Calculated properties

hydroxylated (1̄11) surface of monoclinic HfO₂ with terminal and bridging OH coverages of 2.3 and 2.3 nm⁻², respectively, HfCl4 adsorbed on a full inhibitor layer of butanethiol (bound by BuSH + OH* → C4H9S* + H2O; 3.8 per nm²), less one molecule per cell,, 1.31 nm² cell, gas at 10 Pa by transition-state theory on optB88-vdW//r²SCAN+rVV10 (remark: not checked against measurements; with estimated vibrations) -> log10(equilibrium coverage) of the molecularly adsorbed species at 250 °C, as a fraction of sites and with reactions neglected 0.0